Computed values

Within HSE, substitutional fluorine on the sulfur site (FS) in monoclinic Cu2HgSiTeS3 (space group Cm) (crystallographic site 4b, atomic coordinates (0.35, 0.28, 0.21)) is found to have a transition level (+/−) above Ev of 1.08 eV and a transition level (+/−) below Ec of 0.12 eV.
Substitutional oxygen on the nitrogen site (ON) in rhombohedral MgZrN2 (space group R-3m) was studied in r2SCAN with HSE06 band edges (remark: further charges may be stable), where its donor level (+/0) above Ev equals 2.04 eV.
Within HSE, substitutional germanium on the phosphorus site (GeP) in marcasite-type ruthenium diphosphide is found to have an acceptor level (0/−) above Ev of 0.24 eV and an acceptor level (0/−) below Ec of 0.82 eV.
The titanium self-interstitial (Ti_i) in triclinic ordered Hf0.875Ti0.125O2 (space group P1) was studied in HSE, where its triple donor level (3+/2+) above Ev equals 3.11 eV and its triple donor level (3+/2+) below Ec equals 1.63 eV.
Within DD-RSH-CAM, Sn on As's site in B6As (space group R-3m) is found to have a donor level (+/0) above Ev of 0.33 eV, a donor level (+/0) below Ec of 3.21 eV, an acceptor level (0/−) above Ev of 1.20 eV and an acceptor level (0/−) below Ec of 2.34 eV.
Within HSE, substitutional boron on the molybdenum site (BMo) in 2H-molybdenum(IV) sulfide (remark: further charges may be stable) is found to have an acceptor level (0/−) above Ev of 0.31 eV and an acceptor level (0/−) below Ec of 1.03 eV.
Within r²SCAN, silver in an interstitial position (Ag_i) in O0.6667Hf0.3333 glass (averaged over sites) (remark: the same calculation in HSE06 failed its lab check; a learned potential made the glass) is found to have a triple donor level (3+/2+) above Ev of 0.74 eV and a transition level (3+/+) above Ev of 0.50 eV.
Within r2SCAN with HSE06 band edges, the germanium self-interstitial (Ge_i) in tetragonal BeGeP2 (space group I-42d) (remark: further charges may be stable) is found to have a triple donor level (3+/2+) above Ev of 0.43 eV and a triple donor level (3+/2+) below Ec of 1.19 eV.
Within r2SCAN with HSE06 band edges, a barium-on-bismuth antisite (BaBi) in monoclinic Ba2BiSbO6 (space group C2/m) is found to have an acceptor level (0/−) above Ev of 0.01 eV and an acceptor level (0/−) below Ec of 2.80 eV.
Interstitial H in scheelite-type YVO4 (space group I41/a) was studied in DD-RSH-CAM, where its donor level (+/0) above Ev equals 2.90 eV and its donor level (+/0) below Ec equals 2.82 eV.
Within DD-RSH-CAM, the selenium vacancy (VSe) in monoclinic LaCuSe2 (space group P21/c) (site multiplicity 4, Wyckoff letter e, coordinates 0.41 0.11 0.72) (remark: further charges may be stable) is found to have a transition level (2+/0) above Ev of 1.15 eV and a transition level (2+/0) below Ec of 0.76 eV.
Within HSE, the phosphorus–fluorine complex (PGe–FO) in hexagonal germanium oxide (remark: F_O–P_Ge(0) has rearranged away from the named sites) is found to have a transition level (2+/0) above Ev of 3.73 eV and a transition level (2+/0) below Ec of 1.82 eV.
Within r2SCAN with HSE06 band edges, substitutional tungsten on the tantalum site (WTa) in wolframite indium orthotantalate (space group P2/c) is found to have a donor level (+/0) above Ev of 4.16 eV, a donor level (+/0) below Ec of 1.14 eV, an acceptor level (0/−) above Ev of 4.66 eV, an acceptor level (0/−) below Ec of 0.64 eV, a double acceptor level (−/2−) above Ev of 5.23 eV and a double acceptor level (−/2−) below Ec of 0.07 eV.
Within HSE, substitutional manganese on the arsenic site (MnAs) in monoclinic As2TeSe2 (space group C2/m) (site multiplicity 4, Wyckoff letter i, coordinates 0.3, 0, 0.86) is found to have an acceptor level (0/−) above Ev of 0.07 eV and an acceptor level (0/−) below Ec of 0.92 eV.
Within r2SCAN with HSE06 band edges, interstitial Cu in Y2(CN2)3 (space group R-3c) (remark: further charges may be stable) is found to have a double donor level (2+/+) above Ev of 0.34 eV.
Within r2SCAN+rVV10 with HSE06 band edges, interstitial Bi in TlBiS2 (space group R-3m) (remark: further charges may be stable) is found to have a transition level (3+/+) above Ev of 0.25 eV and a transition level (3+/+) below Ec of 0.59 eV.